First-principles data

We ran RPBE on the Pd adatom on the Fe2P-type Pd2Si(11-21) surface with mixed Pd/Si termination (terminating atoms displaced, lowest energy found at the periodicity of the truncated bulk) (remark: not checked against measurements; the crystal distorts easily, so it may depend on the cell) and found that its E_f^eff at 300 °C (relative to stoichiometric bulk) is 0.64 eV.